DFT results

- clean Cu(111) surface, surface Cu atom (bonded to H and 9 Cu, and to Si of the adsorbate; 0.1 Å above the adsorbate-free surface's top heavy atom; one of 2 alike) beside intact adsorbed SiH3Cl, adsorbed at an areal density of 1.14/nm²: PBEsol ΔSCF on r2SCAN+rVV10 geometries (remark: its lab check passed, but had no case like this; at best metastable, as a reacted form is lower) Cu 2p3/2 binding energy (referenced to the Fermi level, calibrated to one measured line) 933.43 eV, Cu 2p3/2 relative binding energy (substrate line set to zero) 0.62 eV
- gas-phase protolysis Ru(EtCp)(dmpd) + HCOOH → Ru(EtCp)(HCOO) + Hdmpd, Hdmpd: 2,4-dimethyl-1,3-pentadiene, dmpd: 2,4-dimethylpentadienyl: PBE0-D3(BJ)//ωB97X-D3(BJ) (remark: the same calculation in ωB97M-V missed its lab check on transition metals' reaction enthalpies) ΔH_rxn at 298 K 122.0 kJ/mol
- amorphous indium gallium zinc oxide with an atomic ratio of In:Ga:Zn = 1:3:6, In atom (with a share of the trapped electrons; neighbours O at 2.16, 2.18, 2.24 and 2.43 Å; nearest metal Zn at 2.60 Å; 5.08 Å from the defect) at interstitial H (charge -1; as a hydroxyl; nearest metals Zn at 2.4 Å, Ga at 2.4 Å, Zn at 2.6 Å, Ga at 2.9 Å and Zn at 3.2 Å): LAK on r2SCAN geometries (remark: such values missed their lab check, which had only other elements; a learned potential made the glass; it may ionize in a larger cell; metals trap two of the electrons, and in HSE06 such forms are almost never as stable as charge +1) ¹¹⁵In C_Q -407 MHz, asymmetry parameter η of the electric field gradient tensor 0.07
- gaseous PtH(CH3)2(NH2): ωB97X-D3(BJ) (remark: a species has a lower, rearranged form) μ_tot 0.28 D
- t-Hf0.5Zr0.5O2:Mg (P42/nmc) with 3.12% Mg on the cation sublattice and 1.56% charge-compensating V_O on the O sublattice, polar-phase (111) in-plane lattice, ε_∥ = -2%, this phase in its lowest-energy epitaxial orientation, single quasirandom Zr16Hf15MgO63 supercell: r2SCAN (remark: not checked against measurements; the tetragonal cell is distorted, and is tetragonal only on average) one third of the trace of the optical dielectric tensor 4.77
- cleavage of free MoCl4⁺ into MoCl3 and Cl with the charge retained on the Cl fragment: ωB97M-V//ωB97X-D3(BJ) (remark: not checked against measurements) ΔE of dissociation at 0 K 7.31 eV
- amorphous indium gallium zinc oxide with an atomic ratio of In:Ga:Zn = 4:2:3, In atom (bonded to 5 O; to 6 O without the defect; 2.27 Å from the defect) at an O vacancy (charge +2; the missing O was bonded to 2 In, 1 Ga and 1 Zn; nearest metals Zn at 2.0 Å, In at 2.3 Å, In at 2.4 Å, Ga at 2.5 Å and Ga at 2.7 Å): r2SCAN (remark: not checked against measurements; a learned potential made the glass; without the cell's charged background, about 0.2 eV higher per unit of positive charge; with the core hole its sign may differ) In 1s binding energy shift without final-state effects, relative to the In average in the defect-free film 0.39 eV, In 1s BE shift (initial state only, same atom, defective minus pristine) 0.33 eV
- bare Si(100), with buckled dimers (p(2×2)), O atom (bonded to C, and to Si of the surface; O-C 1.20 Å, O-surface Si 1.95 Å) of intact adsorbed Cr(CO)6, coverage 0.85 per nm²: r2SCAN+rVV10 height relative to the topmost heavy atom of the surface before adsorption 1.3 Å